Calculated properties

Compound  Symmetry  Case  expt.  Method  Remark  Result
Sn2Ge6S3Se5  -  sheet  -  r2SCAN  doubtful: it relaxed to a cell whose proportions differ from the given one's by over 8%  ionization energy 5.03 eV
SnSi3C4  P-43m  aluminum-for-tin substitution (AlSn), 1 in 8  -  MACE-MPA-0 (machine-learned potential)  -  substitution energy -2.54 eV
In2GaAlO6  P-6m2  neutral O vacancy (next to 1 Al), 30-atom cell, from the pure elements  -  PBEsol  -  formation energy 4.71 eV
Cd5STe4  R3m  (11-20)-oriented surface, 6.8 Å film  -  PET-OMat-S (machine-learned potential)  -  surface energy 0.20 J/m²
Ru2PtAg  P3m1  Au substituting for Ru (site 5 of 6), 16.7% Au  -  PBEsol  -  density of states within about 0.4 eV of the Fermi level 0.699 states/eV per atom
WMoS4  Pmma  sheet, 1 layer  -  HSE06@PBE  -  ionization energy 5.98 eV
BiSb3Se6  -  cadmium-for-antimony substitution (CdSb) (site 1 of 3) in a sheet, 1 in 6  -  r2SCAN  -  calculated widest gap near the Fermi level 0.878 eV; calculated gap between filled and empty levels 0.000 eV
chalcopyrite CdGeP2  I-42d  (110)-oriented surface, 10.1 Å film  -  revPBE  -  ionization energy 5.17 eV
KAgTe  P4/nmm  (100)-oriented surface, 11.8 Å film  -  PBE+D3(BJ)  -  calculated band gap 0.68 eV
HfTiSSe3  P3m1  neutral S vacancy, 24-atom cell  -  r2SCAN+rVV10  -  density of states within about 0.4 eV of the Fermi level 0.324 states/eV per atom
Sb6SeTe8  P1  neutral antimony-site vacancy (VSb) (site 4 of 6), 30-atom cell, from the pure elements  -  PBEsol+D3(BJ)  doubtful: it includes the strain energy of another functional's geometry  formation energy 1.85 eV
PtAsBr  P3m1  sheet, 2 layers  -  PBE+D3(BJ)  -  mean distance to the nearest neighbour 2.549 Å; height between the outermost atoms 9.084 Å; mean spacing of the layers 6.019 Å
PdNiGeSi  Pmc21  -  -  PBEsol  -  density of states within about 0.2 eV of the Fermi level 0.264 states/eV per atom
Ti3Pd5  P4/mmm  (110) surface, 11.7 Å film  -  r2SCAN  -  density of states within about 0.2 eV of the Fermi level 0.757 states/eV per atom
Ag3AsO4  P-43n  -  a = 6.132 Å (H2_1, 90 K, diffraction)  r2SCAN  -  lattice constant a 6.144 Å
SnSi5  P3m1  neutral tin-site vacancy (VSn), 24-atom cell, Sn-rich  -  PET-OMat-S (machine-learned potential)  -  formation energy 2.21 eV
1T-CrTe2  -  -  -  PBE  -  density of states within about 0.2 eV of the Fermi level 0.481 states/eV per atom; mean Fermi velocity 5.496 10⁵ m/s; spin polarisation near the Fermi level 43.43 %; largest spin moment on one atom 3.150 μB
HfV2H4  I41/a  -  -  r2SCAN  -  volume 8.1 Å³ per atom
Ge5SSe2Te2  Cm  -  -  revTPSS  -  calculated band gap 0.00 eV
face-centered cubic Au  -  -  -  PBEsol  doubtful  density of states within about 0.4 eV of the Fermi level 0.349 states/eV per atom
InGa2P2As  Cm  (010) surface, 4.0 Å film  -  r2SCAN  -  surface energy 0.60 J/m²
InGaSe2  R3m  sheet, 3 layers  -  PBE+D3(BJ)  -  cleavage energy 0.32 J/m²
Cd4Se2STe  Pmm2  -  -  PBE+D4  -  calculated widest gap near the Fermi level 0.368 eV; calculated gap between filled and empty levels 0.368 eV
PtPdSi2  Pmc21  (010)-oriented surface, 12.0 Å film  -  PBEsol  -  surface energy 2.24 J/m²
BeCd3Zn2S6  P3m1  bismuth-for-cadmium substitution (BiCd) (site 1 of 3), 1 in 9  -  r2SCANh  -  calculated widest gap near the Fermi level 1.737 eV; net spin moment of the cell 1 μB; largest spin moment on one atom 0.294 μB
β1-NiZn  -  (110)-oriented surface, 9.4 Å film  -  PW91  doubtful  density of states within about 0.2 eV of the Fermi level 0.441 states/eV per atom
CdZnTe2  P3m1  (11-20)-oriented surface, 9.0 Å film  -  PET-OMat-S+D3(BJ) (machine-learned potential)  -  surface energy 0.33 J/m²
PtZnGa8  -  (010) film, about 12 Å thick (on the ordered crystal's own axes)  -  PW91  -  calculated band gap 0.00 eV
SnGe2CSi8  C2  -  -  PBE  -  density of states within about 0.4 eV of the Fermi level 0.085 states/eV per atom
SnS  Pnma  (010)-oriented surface, 4.0 Å film  SnS (Pnma): ionisation energy 4.71 eV (single crystal, 300 K, XPS)  HSE06  -  ionization energy 5.55 eV
Ta3NbC4  Pm-3m  -  -  r2SCAN  -  bulk modulus 333 GPa
Sc2InY2N5  Immm  -  -  LDA  doubtful: it includes the strain energy of another functional's geometry  formation energy -1.71 eV per atom